Q: What does RPBE give for Sc substituting for Al at the Σ5 (310)[001] symmetric tilt grain boundary in L1_2-Al3Sc (1 antisite/1.06 nm²) (remark: not checked against measurements)?
A: The solute binding energy at the most stable site relative to a substitutional site in bulk Al3Sc, negative if bound is -1.14 eV.